compound  space group  theory  result
V3Re3OsSi  R-3m  DFT-PBEsol  mass density 14.48 g/cc; D(EF) 0.40 per eV per atom
CdZn(CO3)2  P-1  DFT-r2SCAN  calculated bandgap 3.96 eV
MgAl2Te4  R-3m  DFT-HSE06  calculated bandgap 1.43 eV
RbLiBeF4  P63  r²SCAN+rVV10  mass density 2.99 g/cc; energy relative to the most stable decomposition products 1 meV atom⁻¹; cohesive energy per atom 4.77 eV atom⁻¹